{"formula": "F-terminated m-HfO₂(1̄11) (18.3 F nm⁻²)", "case": "Ta atom (bonded to 5 Cl, and to F of the surface) of intact adsorbed TaCl5, coverage 0.76 per nm²", "xc": "HSE06 ΔSCF on r2SCAN+rVV10 geometries", "remark": "not checked against measurements; the surface is metastable, as it has a lower form; partly dissociated, with a bond stretched by over 18%; a bond of the surface opens; less sure for a transition metal in a compound", "ΔBE(Ta 4f7/2) vs. gas-phase TaCl₅ (reference Ta bonded to 5 Cl) [eV]": 0.57}
{"formula": "amorphous Ta₂O₅ with 4.7 OH groups/nm²", "case": "surface Ta atom (bonded to 5 O, and to N of the adsorbate; 3.8 Å below the adsorbate-free surface's top heavy atom) beside intact adsorbed aniline, coverage 0.79 per nm²", "xc": "r2SCAN ΔSCF on r2SCAN+rVV10 geometries", "remark": "its lab check passed, but had no case like this; one small patch, and a learned potential made the glass; the surface is metastable, as it has a lower form; less sure for a transition metal in a compound", "Ta 4f7/2 binding energy shift relative to the substrate peak [eV]": -0.30, "initial-state part of BE(Ta 4f7/2) − BE(substrate Ta 4f7/2) [eV]": -0.26, "final-state relaxation term in BE(Ta 4f7/2) − BE(substrate Ta 4f7/2) [eV]": -0.04}